ZrHf2S5Se (P3m1, no. 156) was studied in rev-vdW-DF2, where its onset of strong absorption (10 per μm) equals 1.634 eV, its reflectance at 589 nm equals 43.95 %, its refractive index at 589 nm equals 4.086, its extinction coefficient at 589 nm equals 1.815, its refractive index at 193 nm equals 2.117 and its extinction coefficient at 193 nm equals 2.060.
ZrHf2SiSe8 (P-42m, no. 111) was studied in HSE12s, where its onset of strong absorption (10 per μm) equals 1.341 eV, its reflectance at 589 nm equals 36.19 %, its refractive index at 589 nm equals 3.930, its extinction coefficient at 589 nm equals 0.575, its refractive index at 193 nm equals 1.671 and its extinction coefficient at 193 nm equals 2.217.
PbSrK2Si2O7 (P3, no. 143) was studied in r2SCAN, where its onset of strong absorption (10 per μm) equals 4.202 eV, its reflectance at 589 nm equals 8.368 %, its refractive index at 589 nm equals 1.814, its extinction coefficient at 589 nm equals 0.000, its refractive index at 193 nm equals 1.702 and its extinction coefficient at 193 nm equals 0.689.
Within RS-DDH, TlCs2PO4 (Imm2, no. 44) is found to have an onset of strong absorption (10 per μm) of 6.105 eV, a reflectance at 589 nm of 6.949 %, a refractive index at 589 nm of 1.716, an extinction coefficient at 589 nm of 0.000, a refractive index at 193 nm of 2.124 and an extinction coefficient at 193 nm of 0.355.